Calculated properties

Task: estimate the r²SCAN result for ilmenite NaSbO₃ (+1% biaxial strain in the (0001) plane).
Answer: directional harmonic mean hole mass ⟨1/mh*⟩⁻¹ 4.412 m0, ΔE vs. the undeformed cell 2.383 meV/atom and mean biaxial stress (tension positive) 2.908 GPa

Task: estimate the LDA+SOC result for cubic NaTaO₃ (remark: doubtful).
Answer: directional harmonic mean hole mass ⟨1/mh*⟩⁻¹ 1.597 m0

Task: estimate the GGA-PBEsol result for ordered Mg₀.₆Cd₀.₂Hg₀.₂S₀.₂Se₀.₈ (Pm) (+1.2% biaxial strain in the (001) plane).
Answer: directional harmonic mean hole mass ⟨1/mh*⟩⁻¹ 0.250 m0, ΔE vs. the undeformed cell 1.919 meV/atom and mean biaxial stress (tension positive) 1.014 GPa

Q: What does PW91 give for TiSiO4 (F-43m) (remark: doubtful)?
A: The directional harmonic mean hole mass ⟨1/mh*⟩⁻¹ is 1.642 m0.

Q: What does LDA give for S (P3₂21) (remark: doubtful: it relaxed to a cell whose proportions differ from the given one's by over 8%)?
A: The directional harmonic mean hole mass ⟨1/mh*⟩⁻¹ is 0.556 m0.

Q: What does GGA-PBE give for SrTiO₃ (Imma) (-0.8% biaxial strain in the (001) plane) (remark: doubtful)?
A: The directional harmonic mean hole mass ⟨1/mh*⟩⁻¹ is 1.523 m0.

Q: What does GGA-PBE give for ordered CsTa₀.₅Nb₀.₅O₃ (Pmm2) (-1.2% biaxial strain in the (001) plane) (remark: doubtful)?
A: The directional harmonic mean hole mass ⟨1/mh*⟩⁻¹ is 1.617 m0.

Task: estimate the WC result for SnSi3O8 (P3) (at 1.5 GPa).
Answer: directional harmonic mean hole mass ⟨1/mh*⟩⁻¹ 2.190 m0

Q: What does GGA-PBEsol give for Ga₂BP₃ (Imm2) (+1.5% biaxial strain in the (001) plane)?
A: The directional harmonic mean hole mass ⟨1/mh*⟩⁻¹ is 0.237 m0, the ΔE vs. the undeformed cell is 4.333 meV/atom and the mean biaxial stress (tension positive) is 2.690 GPa.

Task: estimate the GGA-PBEsol result for ilmenite-type MgSnO3 (R-3).
Answer: directional harmonic mean hole mass ⟨1/mh*⟩⁻¹ 1.813 m0

Task: estimate the vdW-DF-C09 result for ordered W₀.₅Mo₀.₅S₂ (R3m) (+3% uniaxial strain along [11-20], other dimensions held).
Answer: directional harmonic mean hole mass ⟨1/mh*⟩⁻¹ 0.599 m0

Task: estimate the GFN1-xTB (tight binding) result for 4H-SiC (P63mc) (-1% biaxial strain in the (0001) plane).
Answer: directional harmonic mean hole mass ⟨1/mh*⟩⁻¹ 1.029 m0, ΔE vs. the undeformed cell 3.533 meV/atom and mean biaxial stress (tension positive) -5.089 GPa
In experiments on unstrained SiC (4H, P63mc), the hole mass is 1 m_e (density-of-states).

Q: What does WC give for ZnSiO₃ (R32) (remark: doubtful)?
A: The directional harmonic mean hole mass ⟨1/mh*⟩⁻¹ is 2.181 m0.

Task: estimate the GGA-PBE result for MgZn2Se3 (P3m1).
Answer: directional harmonic mean hole mass ⟨1/mh*⟩⁻¹ 0.349 m0, VRH shear modulus G 21.42 GPa, modulus of elasticity (Hill average) 56.48 GPa, C11 82.18 GPa and C12 39.41 GPa

Q: What does GGA-PBE give for YSc2In2N5 (Imm2) (remark: doubtful)?
A: The directional harmonic mean hole mass ⟨1/mh*⟩⁻¹ is 0.468 m0.

Q: What does GGA-PBE give for ordered Ge₁.₅Si₁.₅N₄ (R3) (remark: doubtful)?
A: The directional harmonic mean hole mass ⟨1/mh*⟩⁻¹ is 1.498 m0.